Computed values

TiMoN (titanium molybdenum nitride) (space group I4̄m2) by PBEsol → elastic constant C33 288.4 GPa, elastic constant C44 105.7 GPa, Poisson's ratio (Hill average) 0.283, longitudinal speed of sound in a polycrystal 7.308 km/s, transverse speed of sound in a polycrystal 4.020 km/s, elastic Debye temperature 587.7 K
ZnSO4 (space group I-4) by HSE06@PBE → computed band gap 6.66 eV
WMoC (tungsten molybdenum carbide) (space group I4̄m2) by r²SCAN → resistivity times mean free path, ρλ (along c) 12.64 10⁻¹⁶ Ω m²
HfAu2Ga (space group Fm-3m) by PBEsol → lowest optical phonon at the zone centre (negative if imaginary) 88.53 cm⁻¹